Co₂CuAl₄(110) surface (I4/mmm), slab thickness = 9.8 Å by r2SCAN meta-GGA -> electronic density of states near the Fermi level (within about 0.2 eV) 0.594 states/eV per atom, electron spin polarization in an energy window around EF -43.80 %, largest atomic spin magnetic moment 1.727 μB
ordered In₀.₅Al₀.₅Se(11-20) surface (R3m), slab thickness = 7.4 Å by HSE06 hybrid DFT -> calculated min. direct gap 1.339 eV